First-principles data

Crystal & Symmetry & Case & Functional & Remark & Result \\
\hline
Co2Fe9Ni & P4/mmm, No. 123 & - & HSE06 & - & formation energy -0.20 eV per atom \\
Al4AsGa8PSb10 & Cm, No. 8 & - & r2SCAN & - & density of states within about 0.4 eV of the Fermi level 0.049 states/eV per atom \\
CoFeGeTi & F-43m, No. 216 & - & MACE-MPA-0 (machine-learned potential) & - & bulk modulus 227 GPa \\
BaSr3Zr4O12 & P-42m & -0.5% biaxial strain in the (001) plane & PBEsol & - & mean electron effective mass 0.69 electron masses \\
As4B3Ga3P2 & P3m1, No. 156 & - & r2SCAN & - & mean electron effective mass 0.25 electron masses \\
AgCNSe & Pnnm, No. 58 & (010)-plane biaxial strain: -1.2% & r2SCAN & - & lattice constant a 7.182 Å; lattice constant b 11.42 Å; lattice constant c 4.281 Å; density 4.026 g/cm³; mean distance to the nearest neighbour 1.583 Å; shortest distance from N to its first shell of neighbours 1.169 Å \\
STi & P-6m2, No. 187 & (11-20)-plane biaxial strain: +0.8% & r2SCAN & - & strain normal to the (11-20) plane -0.546 % \\
Au4La3Sn4Y & C2/m, No. 12 & - & PET-OMat-S (machine-learned potential) & - & bulk modulus 68 GPa \\
ordered CdSi0.5Ge0.5P1.5Sb0.5 & P1, No. 1 & at the lattice parameters of Cd2SiGeP3As & PBEsol+D3(BJ) & - & computed band gap 0.76 eV \\
Cu6MoS8Sn & F-43m, No. 216 & at p = 6 GPa & PBEsol & - & mean electron effective mass 0.18 electron masses \\
CsOsF6 & R-3m & +0.5% uniaxial strain along [1-100] & PBEsol & doubtful & hole mass (harmonic mean over directions) 8.967 m_e \\
Fe2Pt & C2/m & - & r2SCAN & doubtful: the cells may differ in a second way, such as a distortion that only some of them made, so their differences needn't come from the stated change & density of states within about 0.2 eV of the Fermi level 0.653 states/eV per atom; spin polarisation near the Fermi level -58.14 % \\
Au2TeBr6 & R-3 & - & rev-vdW-DF2 & doubtful & volume 29.4 Å³ per atom \\
Au3CuNi8 & P-6m2, No. 187 & at p = 3 GPa & r2SCAN & - & density of states within about 0.4 eV of the Fermi level 1.161 states/eV per atom; spin polarisation near the Fermi level -68.55 %; largest spin moment on one atom 0.692 μB \\
InAl4N4As & I-4 & - & PET-OMAD-S+D3(BJ) (machine-learned potential) & - & elastic constant C44 106.1 GPa; Poisson's ratio (Hill average) 0.300; Vickers hardness (empirical estimate) 10.77 GPa; longitudinal speed of sound in a polycrystal 7.437 km/s; transverse speed of sound in a polycrystal 3.978 km/s; elastic Debye temperature 562.2 K \\
IrMo3PtRu & Amm2, No. 38 & ε = +2.4% along [001], all other strain components zero & r2SCAN & - & density of states within about 0.4 eV of the Fermi level 0.777 states/eV per atom; uniaxial stress, positive in tension 10.03 GPa \\